Calculated properties

Ta3Al5 (Pmmm, no. 47), neutral missing Al atom (site 3 of 4), Al-rich environment, 32 atoms per supercell
functional: rSCAN
remark: doubtful: it includes the strain energy of another functional's geometry
defect formation enthalpy ΔHf: 1.5 eV

GeSi4C (P3m1, no. 156), neutral Si antisite on the C site, supercell size: 24 atoms, reference: pure elements
functional: GGA-PBE
defect formation enthalpy ΔHf: -1.8 eV

SnWO4 (I41md), neutral W vacancy, 24-atom cell, from the pure elements
functional: PET-OMAD-S (machine-learned potential)
defect formation enthalpy ΔHf: 1.9 eV

ordered Hf0.75Zr0.25O2 (P-4m2, no. 115), neutral missing Zr atom, supercell size: 48 atoms, reference: pure elements
functional: PET-OMat-S (machine-learned potential)
defect formation enthalpy ΔHf: 15.9 eV

molybdenum tetraboride (Immm, no. 71), neutral native B interstitial, Mo-rich environment, 25 atoms per supercell
functional: PET-MAD-S 1.6 (machine-learned potential)
defect formation enthalpy ΔHf: 1.7 eV

barium titanium oxide (Pm, no. 6), neutral missing Ba atom, supercell size: 30 atoms, reference: pure elements
functional: MACE-MPA-0+D3(BJ) (machine-learned potential)
defect formation enthalpy ΔHf: 8.9 eV

Al8P3As5 (R3m), neutral Al vacancy (site 8 of 8), 48-atom cell, from the pure elements
functional: PET-OMat-S (machine-learned potential)
defect formation enthalpy ΔHf: 3.8 eV

Cu3Ga (P63/mmc, no. 194), neutral missing Ga atom, Ga-rich environment, 24 atoms per supercell
functional: GGA-PBE
defect formation enthalpy ΔHf: 1.6 eV